Q: What does DFT (r2SCAN) give for Ta2Ir2GaSb (I-42d)?
A: The tantalum electric field gradient (V_zz) is -6.89 ×10²¹ V/m², the η of the EFG at Ta is 0.96, the absolute value of the nuclear quadrupole coupling constant of tantalum is 528 MHz, the frequency of the uppermost Ta NQR line is 102 MHz, the gallium electric field gradient (V_zz) is -0.84 ×10²¹ V/m² and the η of the EFG at Ga is 0.00.

Q: What does DFT (r2SCAN) give for Sn₄GaAu₃Sr₂ (P4̄m2, No. 115)?
A: The strontium electric field gradient (V_zz) is 2.49 ×10²¹ V/m², the η of the EFG at Sr is 0.51, the absolute value of the nuclear quadrupole coupling constant of strontium is 18.4 MHz, the frequency of the uppermost Sr NQR line is 3.00 MHz, the gallium electric field gradient (V_zz) is -6.12 ×10²¹ V/m² and the η of the EFG at Ga is 0.00.

Q: What does DFT (r2SCAN) give for AgPtPd₂Sc₄ (R3̄m, No. 166)?
A: The palladium electric field gradient (V_zz) is -0.77 ×10²¹ V/m², the η of the EFG at Pd is 0.00, the absolute value of the nuclear quadrupole coupling constant of palladium is 12.3 MHz, the frequency of the uppermost Pd NQR line is 3.68 MHz, the silver electric field gradient (V_zz) is -1.19 ×10²¹ V/m² and the η of the EFG at Ag is 0.00.

Q: What does DFT (r2SCAN) give for AlFe₃Ge (R3̄m, No. 166)?
A: The iron electric field gradient (V_zz) is -3.51 ×10²¹ V/m², the η of the EFG at Fe is 0.09, the aluminum electric field gradient (V_zz) is 3.61 ×10²¹ V/m², the η of the EFG at Al is 0.00, the absolute value of the nuclear quadrupole coupling constant of aluminum is 12.8 MHz and the frequency of the uppermost Al NQR line is 3.84 MHz.

Task: estimate the DFT (r2SCAN) result for Sn₂RhMg₆ (P6̄2m, No. 189).
Answer: rhodium electric field gradient (V_zz) 2.16 ×10²¹ V/m², η of the EFG at Rh 0.00, tin electric field gradient (V_zz) 21.9 ×10²¹ V/m² and η of the EFG at Sn 0.00

Q: What does DFT (r2SCAN) give for Cu₂Y₅Sb (I4/mcm, No. 140)?
A: The copper electric field gradient (V_zz) is 2.40 ×10²¹ V/m², the η of the EFG at Cu is 0.29, the absolute value of the nuclear quadrupole coupling constant of copper is 12.8 MHz, the frequency of the uppermost Cu NQR line is 6.48 MHz, the antimony electric field gradient (V_zz) is -3.15 ×10²¹ V/m² and the η of the EFG at Sb is 0.00.

Q: What does r²SCAN+rVV10 give for Ni₂TaSe₂S (P2₁/m, No. 11)?
A: The tantalum electric field gradient (V_zz) is -16.3 ×10²¹ V/m², the η of the EFG at Ta is 0.16, the absolute value of the nuclear quadrupole coupling constant of tantalum is 1253 MHz, the frequency of the uppermost Ta NQR line is 268 MHz, the sulfur electric field gradient (V_zz) is -7.46 ×10²¹ V/m² and the η of the EFG at S is 0.52.

Task: estimate the DFT (r2SCAN) result for Sc2CoAuGa4 (Amm2).
Answer: cobalt electric field gradient (V_zz) 3.22 ×10²¹ V/m², η of the EFG at Co 0.33, absolute value of the nuclear quadrupole coupling constant of cobalt 32.7 MHz and frequency of the uppermost Co NQR line 6.93 MHz

Task: estimate the DFT (r2SCAN) result for MnYSi₂ (Cmcm, No. 63).
Answer: yttrium electric field gradient (V_zz) -1.20 ×10²¹ V/m², η of the EFG at Y 0.43, manganese electric field gradient (V_zz) -0.32 ×10²¹ V/m², η of the EFG at Mn 0.87, absolute value of the nuclear quadrupole coupling constant of manganese 2.55 MHz and frequency of the uppermost Mn NQR line 0.688 MHz

Q: What does DFT (r2SCAN) give for Pb₃BaK₂O₈ (R3m, No. 160)?
A: The barium electric field gradient (V_zz) is -11.0 ×10²¹ V/m², the η of the EFG at Ba is 0.00, the absolute value of the nuclear quadrupole coupling constant of barium is 62.9 MHz, the frequency of the uppermost Ba NQR line is 31.5 MHz, the lead electric field gradient (V_zz) is 32.0 ×10²¹ V/m² and the η of the EFG at Pb is 0.22.

Q: What does DFT (r2SCAN) give for CePt3Si (P4mm)?
A: The silicon electric field gradient (V_zz) is -1.75 ×10²¹ V/m² and the η of the EFG at Si is 0.00.

Q: What does DFT (r2SCAN) give for Tc₂CdBa₃O₉ (P3̄m1, No. 164)?
A: The cadmium electric field gradient (V_zz) is -1.96 ×10²¹ V/m², the η of the EFG at Cd is 0.72, the technetium electric field gradient (V_zz) is 4.29 ×10²¹ V/m², the η of the EFG at Tc is 0.11, the absolute value of the nuclear quadrupole coupling constant of technetium is 13.4 MHz and the frequency of the uppermost Tc NQR line is 2.23 MHz.

Task: estimate the DFT (r2SCAN) result for Lu₂Li₄O₅ (Cmmm, No. 65).
Answer: lutetium electric field gradient (V_zz) -6.74 ×10²¹ V/m², η of the EFG at Lu 0.94, absolute value of the nuclear quadrupole coupling constant of lutetium 569 MHz and frequency of the uppermost Lu NQR line 110 MHz

Task: estimate the DFT (r2SCAN) result for OsNd₂NaO₆ (P2₁/c, No. 14).
Answer: sodium electric field gradient (V_zz) 0.57 ×10²¹ V/m², η of the EFG at Na 0.61, absolute value of the nuclear quadrupole coupling constant of sodium 1.44 MHz and frequency of the uppermost Na NQR line 0.763 MHz

Task: estimate the DFT (r2SCAN) result for ReBa₃O₅Cl₂ (Cmcm, No. 63).
Answer: rhenium electric field gradient (V_zz) 62.5 ×10²¹ V/m², η of the EFG at Re 0.01, absolute value of the nuclear quadrupole coupling constant of rhenium 2934 MHz and frequency of the uppermost Re NQR line 880 MHz

Task: estimate the DFT (r2SCAN) result for ZnPd₂Mn (Pmmm, No. 47).
Answer: manganese electric field gradient (V_zz) -1.95 ×10²¹ V/m², η of the EFG at Mn 0.16, absolute value of the nuclear quadrupole coupling constant of manganese 15.5 MHz, frequency of the uppermost Mn NQR line 4.63 MHz, palladium electric field gradient (V_zz) 4.73 ×10²¹ V/m² and η of the EFG at Pd 0.02

Q: What does r²SCAN+U give for CoBaO₂Cl (Cmcm, No. 63)?
A: The barium electric field gradient (V_zz) is -1.05 ×10²¹ V/m², the η of the EFG at Ba is 0.92, the absolute value of the nuclear quadrupole coupling constant of barium is 5.96 MHz, the frequency of the uppermost Ba NQR line is 3.38 MHz, the cobalt electric field gradient (V_zz) is 14.9 ×10²¹ V/m² and the η of the EFG at Co is 0.14.

Q: What does r²SCAN+rVV10 give for 3R-molybdenum sulfide selenide (R3m, No. 160)?
A: The molybdenum electric field gradient (V_zz) is -7.12 ×10²¹ V/m², the η of the EFG at Mo is 0.00, the absolute value of the nuclear quadrupole coupling constant of molybdenum is 3.79 MHz, the frequency of the uppermost Mo NQR line is 1.14 MHz, the selenium electric field gradient (V_zz) is -10.7 ×10²¹ V/m² and the η of the EFG at Se is 0.00.

Task: estimate the r²SCAN+rVV10 result for NpScNa₂Te₄ (P2/m, No. 10).
Answer: scandium electric field gradient (V_zz) -0.51 ×10²¹ V/m², η of the EFG at Sc 0.63, absolute value of the nuclear quadrupole coupling constant of scandium 2.71 MHz and frequency of the uppermost Sc NQR line 0.556 MHz

Q: What does DFT (r2SCAN) give for FeCoGa2 (P4/mmm)?
A: The iron electric field gradient (V_zz) is -1.07 ×10²¹ V/m², the η of the EFG at Fe is 0.00, the cobalt electric field gradient (V_zz) is 3.81 ×10²¹ V/m², the η of the EFG at Co is 0.00, the absolute value of the nuclear quadrupole coupling constant of cobalt is 38.7 MHz and the frequency of the uppermost Co NQR line is 8.30 MHz.

Q: What does DFT (r2SCAN) give for AuBiO₃ (Cmcm, No. 63)?
A: The bismuth electric field gradient (V_zz) is 20.9 ×10²¹ V/m², the η of the EFG at Bi is 0.10, the absolute value of the nuclear quadrupole coupling constant of bismuth is 213 MHz and the frequency of the uppermost Bi NQR line is 35.4 MHz.

Task: estimate the r²SCAN+rVV10 result for C₁₈H₅₄B₂P₂Si₄ (P1̄, No. 2).
Answer: boron electric field gradient (V_zz) 0.99 ×10²¹ V/m², η of the EFG at B 0.17, absolute value of the nuclear quadrupole coupling constant of boron 0.971 MHz, frequency of the uppermost B NQR line 0.488 MHz, phosphorus electric field gradient (V_zz) -8.15 ×10²¹ V/m² and η of the EFG at P 0.05

Q: What does DFT (r2SCAN) give for Ni₂La₃Ge₇ (Cmmm, No. 65)?
A: The nickel electric field gradient (V_zz) is -1.59 ×10²¹ V/m², the η of the EFG at Ni is 0.64, the absolute value of the nuclear quadrupole coupling constant of nickel is 6.23 MHz and the frequency of the uppermost Ni NQR line is 3.32 MHz.

Q: What does DFT (r2SCAN) give for Bi₄Ti₂Hf₃ (C2/m, No. 12)?
A: The titanium electric field gradient (V_zz) is 1.64 ×10²¹ V/m², the η of the EFG at Ti is 0.75, the absolute value of the nuclear quadrupole coupling constant of titanium is 9.81 MHz and the frequency of the uppermost Ti NQR line is 1.98 MHz.